Calculated properties

Formula  Symmetry  System  Method  Remark  Result
bare Cu(111)  -  Cl atom (in Cl4Ta; bonded to Ta, and to Cu of the surface; one of 3 alike) of the adsorbed product of the step TaCl5 → TaCl4* + Cl*, coverage 1.14 per nm²  r2SCAN ΔSCF on r2SCAN+rVV10 geometries  its lab check passed, but had no case like this; the product may have lower forms  core-level Cl 2p3/2 binding energy (from the Fermi level, calibrated to one measured line) 198.64 eV
N$_2$H$_4$* decomposition to NH$_2$NH* and H* on the (10-15) face of ruthenium carrying 1.8 acetylacetonate groups per square nanometer  -  1.69 nm² cell, acac: acetylacetonate  rev-vdW-DF2  -  N-H distance in the transition state (breaking bond) 1.53 Å; magnitude of the transition state's imaginary frequency (rigid slab) 1193 cm-1; net Bader charge on the adsorbate in the transition state -0.11 e; zero-point correction to the forward barrier -0.25 eV
clean InN(000-1)-(2×2) with In adatoms  -  reaction H2(g) → H* + H* (dissociative adsorption; H goes to the N rest atom and H to the In adatom) at an adatom and the nearest rest atom (bare In and bare N), lateral cell area of 1.30 nm²  r2SCAN+rVV10  -  length of the new H-N bond in the product 1.02 Å; length of the new H-In bond in the product 1.71 Å
HfCp2Cl2 adsorbed on bare RuO2(110)  -  molecularly adsorbed at 0.85 per nm²  r2SCAN+rVV10  partly dissociated, with a bond stretched by over 18%; the slab's magnetism is unchecked; the slab's magnetism is probably much exaggerated; at best metastable, as a reacted form is lower in r2SCAN+rVV10  shortest bond from adsorbate C to surface Ru 2.13 Å; shortest bond from adsorbate Hf to surface O 1.95 Å; shortest bond from adsorbate H to surface Ru 1.90 Å; shortest bond from adsorbate C to surface O 1.42 Å; largest change in Hf-C bond length on adsorption 1.967 Å
the reaction SiCl3OH* → SiCl3* + OH* on Si-terminated tetragonal WSi2(112) precovered with 12.9 O per nm²  -  1.24 nm² cell  harmonic transition-state theory on optB88-vdW//rev-vdW-DF2  the same calculation in rev-vdW-DF2 missed its lab check on clean surfaces' barriers; the surface itself rearranges; the layer rearranges into a higher form than its reference, and a lower one may exist; may include a further rebuilding of the surface; only an estimate, as no saddle converged  log10 of the backward rate constant in s⁻¹ (300 °C, per site at unit coverages) -3.9
the aqueous cleavage of the Si-O bond of SiF3-OSi(OH)3 (a cluster model of SiO2) by HF  -  4 further explicit waters, etchant at 1 mol/L, associative path  r2SCAN-D4/SMD//B3LYP-D4  this method missed its lab check; in ωB97M-V/SMD it lies below a neighboring minimum, so is no barrier from that side  Gibbs energy of the third transition state relative to the separated reactants (H transfer, 25 °C) -12.1 kJ/mol
germanium (Ge)  No. 227  Ag_i at the 30° Shockley partial, Burgers vector 1/6⟨112⟩, line along ⟨110⟩, glide plane (111), core structure: glide set, with its core atoms paired along the line, one defect per 16.1 Å of line  HSE06 on r2SCAN geometries  not checked against measurements; an electronic state is unsure  most stable charge state (at the core, Fermi level at mid-gap) 1 e; most stable charge state (in the bulk, Fermi level at mid-gap) 1 e
CaF2  Fm-3m  Se on F's site  r²SCAN  -  distance from the Se atom to its nearest neighbour, F (charge +1) 2.10 Å; displacement of the Se atom from the lattice site (charge +1) 0.04 Å; distance from the Se atom to its nearest neighbour, Ca (charge 0) 2.64 Å; displacement of the Se atom from the lattice site (charge 0) 0.01 Å; distance from the Se atom to its nearest neighbour, Ca (charge -1) 2.58 Å; displacement of the Se atom from the lattice site (charge -1) 0.00 Å
Ge-O bond breaking by HF$_2$⁻(aq) in SiGe modeled as a Ge(SiH$_3$)$_3$-OH cluster  -  3 extra explicit H2O, [etchant] = 1 M, associative pathway  PBE0-D3(BJ)/SMD//B3LYP-D4  this method missed its lab check; no saddle was found, so a constrained structure stands in for it  Gibbs energy of the second transition state relative to the separated reactants (Ge-O breaks, 25 °C) 39.6 kJ/mol
H⁺-coupled one-electron reduction of aqueous [VOF$_5$]²⁻ to [VF$_5$(OH)]²⁻  -  -  ωB97M-V/C-PCM//B3LYP-D4 with no outer waters  the same calculation in ωB97M-V/SMD missed its lab check  standard reduction potential vs SHE 1.05 V
ordered Mg$_{0.125}$Zn$_{0.875}$Se  No. 216  Ti in an interstitial position, atomically ordered alloy  HSE  a lower state may be missing; less sure for a partly filled d or f shell; a charge may not be stable; the host's gap may be too narrow; this method missed its lab check  transition level above valence band (+3/+2) 0.24 eV; transition level below conduction band (+3/+2) 2.26 eV
O vacancy near the interface of a ZrO$_2$ and SiO$_2$ bilayer on Si(001), ZrO$_2$ outermost  -  amorphous SiO$_2$ at its second interface with ZrO$_2$ (interface 3), 0.8 Å into the SiO$_2$, site with 1 bonds to Si and 2 to Zr  HSE  one site in one model; one charge is only metastable; a nearby site is lower; a lower state of another sort isn't counted; this method missed its lab check  transition level above valence band of Si (0/-1) 1.36 eV; transition level below conduction band of Si (0/-1) -0.23 eV; transition level above valence band of amorphous ZrO2 (0/-1) 4.66 eV; transition level below conduction band of amorphous ZrO2 (0/-1) 0.41 eV; transition level above valence band of amorphous SiO2 (0/-1) 5.20 eV; transition level below conduction band of amorphous SiO2 (0/-1) 2.27 eV